Simulation summary

r2SCAN+rVV10 run on HNEtMe adsorbed on bare cubic TaN(100), distorted, coverage 0.65 per nm², intact (remark: the thin slab distorts; the surface is metastable, as it has a lower form) finished: shortest bond from adsorbate N to surface Ta = 2.35 Å, largest change in C-N bond length on adsorption = 0.032 Å, largest change in C-H bond length on adsorption = -0.014 Å